Ga2AlAs3 in Cm, neutral antisite Al on the Ga sublattice (AlGa), 30-atom supercell, referenced to the pure elements by DFT (PBEsol) -> formation energy -0.24 eV
ThPd2Si2, (100) film, about 10 Å thick, with Fe for the outermost Pd by DFT-LDA -> work function 4.47 eV
ScCl3 in R-3, two-dimensional structure, 2L by DFT-LDA (remark: doubtful) -> hole mass (harmonic mean over directions) 1.105 m_e
LaP3O9 in C222_1, neutral O monovacancy (VO) (site 1 of 5), calculated in a cell of 26 atoms by HSE06 hybrid DFT -> calculated widest gap near the Fermi level 7.168 eV, calculated gap between filled and empty levels 7.168 eV
WMo7N8 in P-6m2 by DFT (PBEsol) (remark: doubtful: it includes the strain energy of another functional's geometry) -> formation energy -0.65 eV/atom
Cd2SeTe in R3m by DFT (PBEsol) -> calculated band gap 0.15 eV
IrPtO4 in P-3m1, neutral Pt monovacancy (VPt), 24-atom supercell, referenced to the pure elements by DFT (PBE) (remark: doubtful: it includes the strain energy of another functional's geometry) -> formation energy 3.52 eV
Fe3AlH in Pm-3m, neutral H vacancy, 40-atom cell by DFT (PBEsol) -> density of states within about 0.4 eV of the Fermi level 0.749 states/eV per atom, spin polarisation near the Fermi level -61.56 %, net spin moment of the cell 49.56 μB, largest spin moment on one atom 2.172 μB
BiSb3Se2Te4, Ge-on-Sb substitution (GeSb) (site 1 of 3) in a sheet, 1 of 6 replaced by DFT (PBEsol) -> calculated widest gap near the Fermi level 0.634 eV, calculated gap between filled and empty levels 0.000 eV
rock-salt RbBr in Fm-3m, neutral Br vacancy, 32-atom cell by r2SCAN meta-GGA -> mean outward shift of the defect site's first shell of neighbours 0.007 Å, largest shift of a host atom 0.007 Å
Fe3Ni2(0001) slab in R-3m, thickness t = 8.1 Å by WC -> net magnetic moment 2.01 μB/atom
InTe in R3m, two-dimensional structure, 3L by PBE+D3(BJ) (remark: doubtful) -> electron affinity 4.10 eV